1. YCo<sub>2</sub>AsN(112) surface [Cmcm, orthorhombic], top layer CoAs, then YCo: DFT (r2SCAN) mean in-plane tensile surface stress 0.9 N/m